crystal  space group  functional  result
SSb4SeTe4  Pm  rev-vdW-DF2  mean Se–neighbor distance (3 nearest neighbors) 2.841 Å; mean S–neighbor distance (3 nearest neighbors) 2.712 Å
FeSbSe  P21/c  HSE06  mean Se–neighbor distance (3 nearest neighbors) 2.332 Å
NbPt2SSe2Te3  Cm  r²SCAN+rVV10  mean Se–neighbor distance (3 nearest neighbors) 2.557 Å; mean S–neighbor distance (3 nearest neighbors) 2.451 Å
SSe4TaTeZr2  Cm  r²SCAN+D3(BJ)  mean Se–neighbor distance (3 nearest neighbors) 2.657 Å; mean S–neighbor distance (3 nearest neighbors) 2.513 Å
Ag2BaS3SeV  P1  PBEsol  mean Se–neighbor distance (3 nearest neighbors) 2.571 Å
Bi4S2SeTe3  Pm  rev-vdW-DF2  mean Se–neighbor distance (3 nearest neighbors) 2.982 Å; mean S–neighbor distance (3 nearest neighbors) 2.951 Å
Cu4SSb4Se3Te4  Pm  rev-vdW-DF2  mean Se–neighbor distance (3 nearest neighbors) 2.810 Å; mean S–neighbor distance (3 nearest neighbors) 2.688 Å
Ga2SSeTe  Cc  r2SCAN  mean Se–neighbor distance (3 nearest neighbors) 2.454 Å; mean S–neighbor distance (3 nearest neighbors) 2.334 Å
Ag2Pt4S5Se  Cm  r2SCAN  mean Se–neighbor distance (3 nearest neighbors) 2.474 Å; mean S–neighbor distance (3 nearest neighbors) 2.366 Å
W4Se2STe5  Cm  r²SCAN+rVV10  mean Se–neighbor distance (3 nearest neighbors) 2.547 Å; mean S–neighbor distance (3 nearest neighbors) 2.428 Å
S3SeSn4  P1  r²SCAN+rVV10  mean Se–neighbor distance (3 nearest neighbors) 2.762 Å